At the DFT (r2SCAN) level, Ca2Ni3AgSb4 (space group P-4m2) shows an a of 4.461 Å and a unit-cell parameter c of 10.49 Å.

According to hybrid DFT (HSE06), an Au substitutional on Si (AuSi) in β-silicon nitride (1 out of 18) has an a of 7.557 Å, a unit-cell parameter c of 2.927 Å, an average nearest-neighbor distance at the 4-coordinate dopant site of 2.030 Å and a change in average atomic volume of 1.728 %.